DFT results

We ran DFT-r2SCAN on the complex formed by a substitutional nitrogen atom and a native carbon interstitial (N_{C}–Cᵢ) in cubic diamond (carbon) (energetically preferred configuration in each charge state) and found that its charge-state transition level (0/1−) referenced to the VBM is 3.49 eV, its pressure coefficient of the (0/-1) transition level relative to the valence band maximum is 1 meV/GPa and its d[EC − ε(0/-1)]/dP is 4 meV/GPa.

We ran DD-r2SCAN on Ni on Zn's site in zinc-blende ZnSe (F-43m) (net spin 2 μB at charge 0 and 1 μB at charge -1) and found that its charge-state transition level (0/1−) referenced to the VBM is 2.17 eV and its charge-state transition level (0/1−) under the CBM is 0.64 eV. In experiments on ZnSe (F-43m), the defect level above the valence band is 1.85 eV (for Ni, acceptor (-/0), substitutional on cation site) and the defect level above the valence band is 1.85 eV (for Ni, single acceptor (0/-)).

We ran DFT-HSE06 on the hafnium vacancy (V_{Hf}) in hafnium(IV) silicate (I4₁/amd) (energetically preferred configuration in each charge state) (remark: not checked against measurements) and found that its charge-state transition level (0/2−) referenced to the VBM is 1.77 eV, its pressure coefficient of the (0/-2) transition level relative to the valence band maximum is 13 meV/GPa and its d[EC − ε(0/-2)]/dP is 12 meV/GPa.

When a nitrogen interstitial defect (Nᵢ) in tetraboron carbide (Cm) is calculated with G0W0 from r2SCAN + r2SCAN relaxation energies (remark: a lower state may be missing; the host's gap may be too narrow; not converged with the cell's size; not checked against measurements), the charge-state transition level (0/1−) referenced to the VBM is 1.32 eV.

We ran PBEsol on r2SCAN geometries on an extra Co atom in amorphous HfSiO4 (mean over cells' lowest sites) (remark: not checked against measurements; a learned potential made the glass; this method may prefer other sites) and found that its charge-state transition level (1+/0) referenced to the VBM is 3.03 eV and its charge-state transition level (0/1−) referenced to the VBM is 3.12 eV.

When Ir on Zr's site in ZrSiO4 (I41/amd) is calculated with DD-RSH-CAM (remark: spin-orbit coupling matters here, and is left out; less sure for a partly filled d or f shell), the charge-state transition level (2+/1+) referenced to the VBM is 1.02 eV, the charge-state transition level (2+/1+) under the CBM is 6.96 eV, the charge-state transition level (1+/0) referenced to the VBM is 2.31 eV, the charge-state transition level (1+/0) under the CBM is 5.66 eV, the charge-state transition level (0/1−) referenced to the VBM is 3.25 eV and the charge-state transition level (0/1−) under the CBM is 4.73 eV.

When O atom adsorbed on the surface of a freestanding 1T-SnSe₂ monolayer is calculated with r2SCAN+rVV10 (remark: the same atoms are lower as another defect; one charge is never the lowest in HSE06 (negative U); such values missed their lab check), the charge-state transition level (2+/1+) referenced to the VBM is -0.33 eV, the charge-state transition level (2+/1+) under the CBM is 1.43 eV, the vacuum-referenced (+2/+1) charge transition level is -6.67 eV, the charge-state transition level (1+/0) referenced to the VBM is -0.17 eV, the charge-state transition level (1+/0) under the CBM is 1.27 eV and the vacuum-referenced (+1/0) charge transition level is -6.50 eV.

We ran DFT-HSE06 on a sodium atom occupying a gallium lattice site (Na_{Ga}) in beta-gallium sesquioxide (C2/m) (energetically preferred configuration in each charge state) (remark: not checked against measurements) and found that its charge-state transition level (1−/2−) referenced to the VBM is 1.42 eV, its pressure coefficient of the (-1/-2) transition level relative to the valence band maximum is 1 meV/GPa and its d[EC − ε(-1/-2)]/dP is 46 meV/GPa.

We ran rev-vdW-DF2 on carbon atom replacing oxygen in a free-standing SnO monolayer (remark: such values missed their lab check) and found that its charge-state transition level (0/1−) referenced to the VBM is 1.44 eV, its charge-state transition level (0/1−) under the CBM is 1.61 eV, its vacuum-referenced (0/-1) charge transition level is -4.15 eV, its charge-state transition level (1−/2−) referenced to the VBM is 2.58 eV, its charge-state transition level (1−/2−) under the CBM is 0.47 eV and its vacuum-referenced (-1/-2) charge transition level is -3.00 eV.

We ran DFT-r2SCAN on a rhodium atom occupying a silicon lattice site (Rh_{Si}) in beta-trisilicon tetranitride (net spin moment: 1 μB for charge 0, 2 μB for charge -1) (remark: this method missed its lab check) and found that its charge-state transition level (0/1−) referenced to the VBM is 1.72 eV and its charge-state transition level (0/1−) under the CBM is 3.27 eV.

When the oxygen vacancy (V_{O}) in bixbyite diindium trioxide (net spin moment: 0 μB for charge +2, 1 μB for charge +1) is calculated with DD-r2SCAN, the charge-state transition level (2+/1+) referenced to the VBM is 3.05 eV and the charge-state transition level (2+/1+) under the CBM is 0.47 eV.

When a cadmium atom occupying a hafnium lattice site (Cd_{Hf}) in monoclinic hafnium(IV) oxide (P2₁/c) (net spin moment: 2 μB for charge +2, 1 μB for charge +1) is calculated with DD-r2SCAN (remark: the same atoms are lower as another defect; the host itself traps this carrier about as well), the charge-state transition level (2+/1+) referenced to the VBM is 0.73 eV and the charge-state transition level (2+/1+) under the CBM is 5.85 eV.